{"formula": "Σ7 (321)[-111] symmetric tilt grain boundary in rock-salt TiN", "xc": "RPBE", "remark": "not checked against measurements", "work of separation, W_sep [J m⁻²]": 2.06}
{"formula": "Si–As pair (neutral atoms, isolated)", "case": "zero of energy at infinitely separated atoms, lowest electronic state obtained", "xc": "scalar-relativistic CCSD(T)", "remark": "not checked against measurements", "interaction energy at a separation of 0.5 Å [eV]": 929.6, "interaction energy at a separation of 0.6 Å [eV]": 531.5, "interaction energy at a separation of 0.7 Å [eV]": 303.4, "interaction energy at a separation of 0.8 Å [eV]": 181.5, "interaction energy at a separation of 0.9 Å [eV]": 114.4, "interaction energy at a separation of 1 Å [eV]": 74.72}
{"formula": "gas-phase DEA channel GaH3(OH2) + e⁻ → GaH3⁻ + H2O", "xc": "CCSD(T)//ωB97X-D3(BJ)", "remark": "not checked against measurements", "thermochemical threshold Eth(0 K) [eV]": 0.16}
{"formula": "Al2Lu", "sg": "Fd-3m", "case": "vacancies created by randomly removing Al atoms, defect-to-lattice-site ratio 5.9:100, corresponding to 9% of the aluminum positions", "xc": "r²SCAN on PBEsol geometries", "Fermi-level DOS per atom [states/(eV atom)]": 0.60}
{"formula": "gas-phase bond cleavage in IrH(PF3)2⁻ yielding Ir(PF3)2 + H⁻", "xc": "ωB97M-V//ωB97X-D3(BJ)", "remark": "not checked against measurements", "energy of dissociation at 0 K [eV]": 4.60}
{"formula": "4H-SiC", "sg": "P63mc", "case": "N_{i}, total magnetic moment 1 μB for q = 0 and 0 μB for q = -1, metastable configuration at q = 0", "xc": "HISS", "remark": "one vibration describes it poorly; such values missed their lab check", "HR factor, q = 0, starting at the q = -1 geometry": 27, "energy of the effective phonon mode at charge 0, 1D configuration coordinate for the 0/-1 transition [meV]": 49, "HR factor, q = -1, starting at the q = 0 geometry": 23, "energy of the effective phonon mode at charge -1, 1D configuration coordinate for the 0/-1 transition [meV]": 62, "emission FWHM at 0 K for hole capture in charge state -1 [eV]": 0.37}
{"formula": "CH3CH* → CH2CH* + H* on the Al-terminated θ-CuAl2(001) surface", "xc": "r²SCAN+rVV10//rev-vdW-DF2", "remark": "the same calculation in rev-vdW-DF2 missed its lab check", "forward barrier Ea,fwd, referenced to the adsorbed reactant [eV]": 1.41}
{"formula": "amorphous In-Zn-O (In:Zn = 2:1) containing one interstitial O2 molecule", "case": "at a site beside a void where it rests at charge 0 as a triplet O2 molecule, with O bonded to Zn at 2.33 Å, and O bonded to Zn at 2.35 Å", "xc": "HISS", "remark": "a learned potential made the glass; not checked against measurements, and a related check on crystals missed; one site in one model; includes a lasting rearrangement of the glass", "(0/-2) charge transition level below the CBM [eV]": 1.17, "(0/-1) charge transition level below the CBM [eV]": 1.33, "(-1/-2) charge transition level below the CBM [eV]": 1.01}
{"formula": "Ir(111)-(2×2) with 0.25 ML of O in fcc sites", "case": "surface Ir atom (bonded to H and 9 Ir; 1.2 Å below the adsorbate-free surface's top heavy atom) beside reacted PH3 (split into HP (on Ir and O), OH (with O from the slab, with no bond to the surface) and H (on Ir)), adsorbed at an areal density of 0.98/nm²", "xc": "r²SCAN on r²SCAN+rVV10 geometries", "remark": "other products may be lower", "ground-state Bader charge of Ir [e]": -0.03, "net Bader charge of the core-ionized iridium atom, core-hole charge included [e]": -0.19}
{"formula": "Si-Si scission by F⁻(aq) (Si model cluster: Si(SiH3)2(OH)-SiH3)", "case": "associative attack at 1 molar etchant, with 6 more water molecules included explicitly", "xc": "ωB97M-V/C-PCM//B3LYP-D4", "remark": "this method missed its lab check; in ωB97M-V/SMD it lies below a neighboring minimum, so is no barrier from that side", "G_rel of the 3rd TS (H transfer, T = 25 °C, zero at separated reactants) [kJ/mol]": 46.6}
{"formula": "O interstitial in amorphous In-Zn-O (In:Zn = 1:5)", "case": "site hosting a peroxo group at defect charge 0, one O having Zn and In neighbors at 2.05 and 2.39 Å respectively, its partner two Zn at 2.03 and 2.22 Å", "xc": "HISS", "remark": "a learned potential made the glass; not checked against measurements, and a related check on crystals missed; one site in one model", "(0/-2) charge transition level below the CBM [eV]": 0.81, "(0/-2) charge transition level above the VBM [eV]": 1.96}
{"formula": "Ru(0001)-p(2×2)-O (θ = 1/4, hcp sites)", "case": "surface Ru atom (bonded to 9 Ru, and to N of the adsorbate; 1.2 Å below the adsorbate-free surface's top heavy atom) beside intact adsorbed NH3, adsorbed at an areal density of 0.99/nm²", "xc": "RPBE ΔSCF on r²SCAN+rVV10 geometries", "Ru 3d5/2 binding energy (referenced to the Fermi level, calibrated to one measured line) [eV]": 279.75, "XPS chemical shift of Ru 3d5/2 from the substrate component [eV]": -0.25}
{"formula": "Si(100)-(2×1) with every dimer capped by one NH2 and one H, the NH2 groups aligned on one side of the row", "case": "surface Si atom (bonded to H and 2 Si, and to O of the adsorbate; 1.6 Å below the adsorbate-free surface's top heavy atom) beside reacted H2O2 (split into H2O (with no bond to the surface) and O (on Si)), adsorbed at an areal density of 0.85/nm²", "xc": "HSE06 ΔSCF on r²SCAN+rVV10 geometries", "remark": "other products may be lower", "Si 2p3/2 core ionization energy (relative to the vacuum level of the surface with no adsorbate, calibrated using one experimental peak) [eV]": 104.64, "XPS chemical shift of Si 2p3/2 from the substrate component [eV]": 1.28}
{"formula": "the reaction Ta(N(CH3)2)(NH)* → Ta(NH)* + N(CH3)2* on N-terminated ε-TaN(10-11)", "xc": "r²SCAN+rVV10//rev-vdW-DF2", "remark": "this method puts whole depositions too far uphill", "ΔrE for separately adsorbed species [eV]": 0.23}
{"formula": "the gas-phase dissociative ionization e⁻ + W(CO)(N2) → W(N2)⁺ + CO + 2 e⁻", "xc": "r²SCAN-D4//ωB97X-D3(BJ)", "remark": "not checked against measurements; a ground state's spin is unsure", "thermochemical threshold Eth(0 K) [eV]": 9.00}
{"formula": "(10-10)-oriented LaCl3 surface", "case": "reaction La* + 3 Cl* + 3 CH4(g) → La vacancy + La(CH3)3(g) + 3 HCl(g) at a top La atom (originally bonded to 8 Cl), 1.96 nm² slab cell", "xc": "rev-vdW-DF2//r²SCAN+rVV10", "remark": "r2SCAN+rVV10 missed its lab check on which materials etch", "total reaction energy per atom removed [eV]": 12.61}